First-principles data

| Formula | Symmetry | System | Method | Volume [A^3/atom] |
|---|---|---|---|---|
| AgGa2AsSe2 | I-4m2 | - | GGA-PBEsol | 23.8 |
| Ge2Si2C | R3m | -1.2% biaxial strain in the (0001) plane | r2SCAN meta-GGA | 16.6 |
| Rh2ZnAl | P4/mmm | - | r2SCAN meta-GGA | 13.2 |
| Y3Sc3CuSi2 | P-62m | - | WC | 21.8 |
| Pt3Al | Pm-3m | -1.6% biaxial strain in the (110) plane | MEAM (force field) | 14.3 |
| TaAsO5 | P4/nmm | - | HSE06 hybrid DFT | 12.8 |
| Ba2Sr2Bi2O | I4/mmm | - | r2SCAN meta-GGA | 35.2 |
| HfZr3Cu2 | P4mm | - | HSE06 hybrid DFT | 19.4 |